compound  symmetry  system  method  remark  result
CsK11Ga12H12  P1  far pair  hybrid DFT (HSE06)  doubtful: it includes the strain energy of another functional's geometry  pair interaction energy E_int (negative values indicate attraction) 0.165 eV
(110)-oriented VMnFeGa surface  F-43m  6.0 Å thick  r2SCAN+rVV10  doubtful  DOS near EF (about ±0.2 eV) 0.516 states/eV per atom; spin polarization near the Fermi level -25.42 %; largest local magnetic moment (spin contribution) 3.939 μB
Ta4W3  R-3m  Hf dopant on a Ta site (next to 4 Ta and 4 W), sublattice concentration 1/16  DFT (LDA)  -  DOS near EF (about ±0.4 eV) 0.888 states/eV per atom
MoIrRh3Ni3  P-4m2  -  MACE-MPA-0 (machine-learned potential)  -  atomic volume 13.3 Å³ per atom